First-principles data

| compound | space group | case | method | result |
|---|---|---|---|---|
| Ni$_{3}$Cu$_{3}$Sb$_{2}$ | P-4m2 | $\mathrm{Si_{Sb}}$ center (next to 4 Cu and 8 Ni), 25% Si substitution | r2SCAN+SOC | density of states within about 0.4 eV of the Fermi energy 0.512 states/eV per atom |
| ordered In$_{0.4}$Ga$_{0.6}$As | Cm | neutral $\mathrm{In_{Ga}}$ center (site 3 of 3), 40-atom supercell | PW91 | calculated occupied-unoccupied gap 0.000 eV |